1. AlSbO4 [Cmmm]: derived from r²SCAN, and from the RPA on the lowest face (on RPBE's orbitals, with r²SCAN's relaxation) Griffith critical stress intensity factor from the random-phase approximation 0.74 MPa √m
2. Rb15Ag8Tb8CuCl48 [Fmm2]: r²SCAN+rVV10 (remark: 4f moments left out) total magnetic moment per atom 0.0 μ_B/atom
3. Mg19OsS20 [Pmmm]: r²SCAN+rVV10 total magnetic moment per atom 0.0 μ_B/atom
4. K2MoO4 (potassium molybdenum oxide) [C2/m], (001) slab: r²SCAN+rVV10 E_surf 0.3 J/m^2
5. TaMoTe2S2 [P-3m1]: optB86b-vdW crystal density 7.47 g/cm³, decomposition energy (negative if stable) 41 meV/atom, Fermi-level density of states 0.58 per eV per atom
6. V3Si (vanadium silicide) [P42/n]: GGA-PBEsol total magnetic moment per atom 0.0 μ_B/atom
7. Nb-Cu-Au-In compound NbCu2Au15In2 [C2/m], (10-1) slab: r²SCAN work function Φ 4.6 eV
8. As2S9 [C2221], (100) surface: r²SCAN+rVV10 E_surf 0.1 J/m^2